Task: estimate the HSE06 result for the F_O-Sr_Hf associate in baddeleyite-type HfO2 (charge 0, spin 1/2, on the O site with 3 Hf at a mean 2.08 Å, about C1 symmetry, nucleus: Hf with 7 O at 2.03 to 2.27 Å, 3.91 Å from the atom with the most spin) (remark: this charge is never the stable one).
Answer: net unpaired spin inside the atomic Voronoi polyhedron 0.006 electrons, spin-up minus spin-down p occupation in the atom's PAW sphere 0.002 electrons and Nd↑ − Nd↓ in the atom's PAW sphere 0.004 electrons